{"formula": "orthorhombic MgNiIn", "sg": "Pnma", "xc": "rev-vdW-DF2", "D(E) averaged from about 0.4 eV below to about 0.4 eV above EF [states/eV per atom]": 0.489}
{"formula": "tetragonal Ti5S4", "sg": "I4/m", "case": "Cl_S, substitution level 1/12", "xc": "HSE06", "D(E) averaged from about 0.4 eV below to about 0.4 eV above EF [states/eV per atom]": 0.499}
{"formula": "monoclinic La4FeOsRh2Si8", "sg": "Cm", "xc": "PBEsol", "D(E) averaged from about 0.4 eV below to about 0.4 eV above EF [states/eV per atom]": 0.451, "energy relative to the composition-weighted average of La2FeRhSi4 and La2OsRhSi4 in their Amm2 forms [meV per atom]": -1.238}
{"formula": "Zr4SnS8", "sg": "R-3m", "xc": "SG4", "D(E) averaged from about 0.4 eV below to about 0.4 eV above EF [states/eV per atom]": 0.393}
{"formula": "RuCo2NiAl4", "sg": "P4/mmm", "xc": "HSE06", "D(E) averaged from about 0.4 eV below to about 0.4 eV above EF [states/eV per atom]": 0.211}
{"formula": "cubic LaYZnAl", "sg": "F-43m", "case": "Zr_La, substitution level 1/8", "xc": "HSE06", "D(E) averaged from about 0.4 eV below to about 0.4 eV above EF [states/eV per atom]": 0.529}
{"formula": "hexagonal TiMo3Se8", "sg": "P-6m2", "case": "As_Se (site 2 of 4), substitution level 1/24", "xc": "r²SCAN+D3(BJ)", "D(E) averaged from about 0.4 eV below to about 0.4 eV above EF [states/eV per atom]": 0.258}
{"formula": "Au", "sg": "C2/m", "case": "Pt substituting for Au (site 2 of 2), 1 in 27", "xc": "HSE06", "remark": "doubtful", "D(E) averaged from about 0.4 eV below to about 0.4 eV above EF [states/eV per atom]": 0.199}
{"formula": "cubic Ba4LaSn3O12", "sg": "Im-3m", "xc": "r²SCAN+SOC", "D(E) averaged from about 0.4 eV below to about 0.4 eV above EF [states/eV per atom]": 0.632}
{"formula": "tetragonal SrCaBi6", "sg": "P4/mmm", "xc": "HSE12s", "remark": "doubtful", "D(E) averaged from about 0.4 eV below to about 0.4 eV above EF [states/eV per atom]": 0.483}
{"formula": "Cu5Ge", "sg": "Cmmm", "case": "neutral Ge-on-Cu antisite (site 1 of 3), 36-atom cell", "xc": "AM05", "D(E) averaged from about 0.4 eV below to about 0.4 eV above EF [states/eV per atom]": 0.288}
{"formula": "La9Co2Sn3", "sg": "P-3m1", "xc": "HSE06", "D(E) averaged from about 0.4 eV below to about 0.4 eV above EF [states/eV per atom]": 0.685}
{"formula": "VTe5", "case": "sheet", "xc": "r2SCAN", "D(E) averaged from about 0.4 eV below to about 0.4 eV above EF [states/eV per atom]": 0.304, "degree of spin polarisation around EF [%]": 47.88, "largest local magnetic moment (spin contribution) [μB]": 1.659}
{"formula": "tetragonal Zr4NiZn3", "sg": "P4/mmm", "case": "Cu_Zn (site 2 of 2), substitution level 1/12", "xc": "PBEsol", "D(E) averaged from about 0.4 eV below to about 0.4 eV above EF [states/eV per atom]": 0.804}
{"formula": "tetragonal MnCoPt6", "sg": "P4/mmm", "case": "Ga_Co, substitution level 1/4", "xc": "r2SCAN", "remark": "not the ground state", "D(E) averaged from about 0.4 eV below to about 0.4 eV above EF [states/eV per atom]": 0.740, "degree of spin polarisation around EF [%]": -2.76, "largest local magnetic moment (spin contribution) [μB]": 4.176}
{"formula": "orthorhombic Ag5Cu2Au", "sg": "Pmm2", "xc": "LDA", "D(E) averaged from about 0.4 eV below to about 0.4 eV above EF [states/eV per atom]": 0.272}
{"formula": "CoNi3B4", "sg": "Cm", "xc": "PBEsol", "D(E) averaged from about 0.4 eV below to about 0.4 eV above EF [states/eV per atom]": 0.388, "energy relative to the composition-weighted average of CoB and NiB in their Cmcm forms [meV per atom]": -2.420}
{"formula": "cubic Yb4Rh7Sb6", "sg": "Im-3m", "case": "Ag_Rh (6-fold site), substitution level 1/14", "xc": "AM05", "D(E) averaged from about 0.4 eV below to about 0.4 eV above EF [states/eV per atom]": 0.385}
{"formula": "Ca2PdCu4Ge3", "sg": "P-4m2", "xc": "HSE06", "D(E) averaged from about 0.4 eV below to about 0.4 eV above EF [states/eV per atom]": 0.320}
{"formula": "rhombohedral Ca4La", "sg": "R-3m", "case": "neutral V_La, supercell size: 35 atoms", "xc": "MS-PBEl", "D(E) averaged from about 0.4 eV below to about 0.4 eV above EF [states/eV per atom]": 1.176}
{"formula": "cubic Pd", "sg": "Fm-3m", "xc": "MS-PBEl", "D(E) averaged from about 0.4 eV below to about 0.4 eV above EF [states/eV per atom]": 1.703}
{"formula": "tetragonal NpSbSe", "sg": "P4/nmm", "case": "As_Se, substitution level 1/8", "xc": "PBEsol", "D(E) averaged from about 0.4 eV below to about 0.4 eV above EF [states/eV per atom]": 2.000, "degree of spin polarisation around EF [%]": 88.92, "total spin moment ms of the cell [μB]": 29.69, "largest local magnetic moment (spin contribution) [μB]": 3.502}
{"formula": "tetragonal SrRh4P3", "sg": "P4/mmm", "case": "S_P (4-fold site), substitution level 1/12", "xc": "PBEsol", "D(E) averaged from about 0.4 eV below to about 0.4 eV above EF [states/eV per atom]": 0.389}
{"formula": "monoclinic V9Zn2Si16", "sg": "C2", "case": "pair in the middle configuration", "xc": "LDA", "D(E) averaged from about 0.4 eV below to about 0.4 eV above EF [states/eV per atom]": 0.439}